Simulation summary

At the RPBE level, BiPb in Fm-3m, #225 (remark: doubtful) shows a density of states within about 0.2 eV of the Fermi level of 0.697 states/eV per atom. According to DFT (PBE), the (100) surface of Pt3In5Ga in I-4m2 (9.1 Å film) has a density of states within about 0.2 eV of the Fermi level of 0.464 states/eV per atom. According to DFT (PBE), the (110) surface of CsCl-type RuSi in Pm-3m (8.3 Å film) (remark: doubtful) has a density of states within about 0.2 eV of the Fermi level of 0.489 states/eV per atom. According to vdW-DF-cx, the (001) facet of MoSi2-type AlAu2 in I4/mmm, #139 (film thickness 8.8 Å) has a density of states within about 0.2 eV of the Fermi level of 0.322 states/eV per atom. According to DFT (PBE), the (110) facet of Ga6NbTa in Cmme, #67 (film thickness 9.2 Å) has a density of states within about 0.2 eV of the Fermi level of 0.607 states/eV per atom. According to PBE+D3(BJ), H3MnSn in Cmcm, #63 has a density of states within about 0.2 eV of the Fermi level of 0.277 states/eV per atom. According to DFT (r2SCAN), the (001) facet of bcc indium (film thickness 7.4 Å) (remark: doubtful) has a density of states within about 0.2 eV of the Fermi level of 0.345 states/eV per atom. At the DFT (PBEsol) level, the (100) surface of PtAl2 in I4/mcm (6.1 Å film) (remark: doubtful) shows a density of states within about 0.2 eV of the Fermi level of 0.483 states/eV per atom. According to RPBE, the (11-20) facet of C2MoTi in P-6m2, #187 (film thickness 7.1 Å) has a density of states within about 0.2 eV of the Fermi level of 0.541 states/eV per atom. According to DFT (r2SCAN), the (110) facet of C2TaTi in P4/mmm, #123 (film thickness 8.8 Å) has a density of states within about 0.2 eV of the Fermi level of 0.213 states/eV per atom. At the DFT (PBEsol) level, the (100) surface of CoFe in Cmmm (8.3 Å film) (remark: doubtful) shows a density of states within about 0.2 eV of the Fermi level of 1.058 states/eV per atom. At the DFT (PBEsol) level, the (110) facet of β1-NiZn (film thickness 7.5 Å) shows a density of states within about 0.2 eV of the Fermi level of 0.497 states/eV per atom. According to DFT (PBE), the (100) facet of indium bismuthide (InBi) in P4/nmm, #129 (film thickness 14.9 Å) has a density of states within about 0.2 eV of the Fermi level of 0.437 states/eV per atom. According to DFT (LDA), a (100) film of InAl6 (about 14 Å thick ({221} on the underlying cubic axes)) has a density of states within about 0.2 eV of the Fermi level of 0.430 states/eV per atom. According to DFT (PBEsol), Heusler MnNi2Sn in Fm-3m, #225 has a density of states within about 0.2 eV of the Fermi level of 0.648 states/eV per atom, a mean Fermi velocity of 4.448 10⁵ m/s, a spin polarisation near the Fermi level of -28.41 % and a largest spin moment on one atom of 3.477 μB. At the DFT (PBE) level, the (110) surface of TiMoSi4 in F222 (8.2 Å film) shows a density of states within about 0.2 eV of the Fermi level of 0.521 states/eV per atom.